Calculated properties

trigonal RbPaP2O8 (P-3)
functional: r2SCAN meta-GGA
r2SCAN band gap without spin-orbit coupling: 2.92 eV

orthorhombic Ru6NbHf5 (Immm)
functional: r2SCAN meta-GGA
density of states at the Fermi level: 0.35 per eV per atom